DFT results

r2SCAN gives 7 atomic layers of Ti-terminated rocksalt TiN(111) sandwiched between B20 CoSi(001) electrodes (stack listed bottom to top, 5:12:5 surface unit cells, maximum strain 2.4%, twist between close-packed rows of successive crystals 7° then 7°) (remark: this method missed its lab check; an idealized interface) a work of adhesion between the lower CoSi and the TiN of 3.92 J/m^2.